DFT results

1. tetragonal Li2Ba2STeF2 (P4mm): HSE06 hybrid DFT formation enthalpy -2.56 eV/atom
2. tetragonal Ga3Pt4TiSr2 (P-4m2): GGA-PBEsol formation enthalpy -0.82 eV/atom
3. PbZn4S3Se2 (I4mm): HSE06 hybrid DFT (remark: doubtful: it includes the strain energy of another functional's geometry) formation enthalpy -0.53 eV/atom
4. monoclinic NbTl2Br6 (C2/m): GGA-PBEsol formation enthalpy -0.99 eV/atom
5. monoclinic Ga5P3As2 (C2): PET-MAD-S 1.6 (machine-learned potential) formation enthalpy -0.48 eV/atom
6. trigonal BeCd3SSe3 (P3m1): PET-MAD-S 1.6 (machine-learned potential) formation enthalpy -0.71 eV/atom
7. monoclinic InSeS (C2/m): r²SCAN+D3(BJ) formation enthalpy -0.65 eV/atom
8. monoclinic Pd4CoFe (P21/m): HSE06 hybrid DFT (remark: doubtful: it includes the strain energy of another functional's geometry) formation enthalpy -0.32 eV/atom
9. rhombohedral InZr2N (R3m): RPA@r²SCAN formation enthalpy -1.14 eV/atom
10. trigonal In2CuAuSi4 (P3m1): DFT-LDA (remark: doubtful: it includes the strain energy of another functional's geometry) formation enthalpy 0.26 eV/atom
11. cubic bismuth iridate (Bi2Ir2O7) (Fd-3m): MS1 formation enthalpy -0.94 eV/atom
12. monoclinic MgGeIn2Ga2O8 (Cm): r2SCAN meta-GGA formation enthalpy -1.89 eV/atom